DFT results

Q³ α-cristobalite SiO2(101) surface (4.9 SiOH nm⁻²), band of the Hf-Cl stretch of Cl bonded to Hf (one mode per cell) at the reacting site after the step Hf-O-H* + HfCl4 → Hf-O-HfCl3* + HCl (earlier: HfCl4 binds at O-H and loses Cl as HCl, then H2O replaces the grafted group's Cl with OH, releasing HCl (three times)), 1.6 nm² cell by r2SCAN+rVV10 (remark: the product may have lower forms) -> average length of the stretching bonds 2.389 Å, Cartesian harmonic force constant k coupling the two atoms along their bond 10.2 eV/Å²